Computed values

Ba<sub>2</sub>SnGe<sub>2</sub> [Cmmm] was studied in r²SCAN, where its average interband ε₂ between 800 and 2500 nm equals 22.

Mn2RhIr [I4/mmm] was studied in r²SCAN, where its atomic volume equals 13.6 Å³ per atom.

Fe<sub>3</sub>O<sub>2</sub>F<sub>2</sub> [Pmma] was studied in HSE, where its max abs(m) in Fe atomic spheres equals 3.46 Bohr magnetons.

Within r2SCAN+U, SrNi<sub>3</sub>Pd<sub>4</sub>O<sub>12</sub> [Im-3] is found to have a Sr-4d N(E<sub>F</sub>) per eV per Sr atom of 0.023, a Ni-3d N(E<sub>F</sub>) per eV per Ni atom of 0.35, a Pd-4d N(E<sub>F</sub>) per eV per Pd atom of 0.29 and an O-2p N(E<sub>F</sub>) per eV per O atom of 0.26.

Within r²SCAN, Y2Ni2Se [R-3m] is found to have a second-order elastic constant C<sub>11</sub> of 149 GPa, a second-order elastic constant C<sub>12</sub> of 76.6 GPa, a second-order elastic constant C<sub>13</sub> of 56.3 GPa, a second-order elastic constant C<sub>33</sub> of 150 GPa, a second-order elastic constant C<sub>44</sub> of 32.5 GPa and a second-order elastic constant C<sub>14</sub> of -7.8 GPa.

C19H9F6O3P [R-3c] was studied in HSE, where its calculated bandgap energy equals 2.57 eV.

Within r²SCAN, LiHfF5 [C2/c] is found to have an atomic volume of 14.8 Å³ per atom.

Cs<sub>2</sub>RbNbBr<sub>8</sub> [P2/m] was studied in r2SCAN+rVV10, where its ΔE(VB1–VB2) equals 0.31 eV.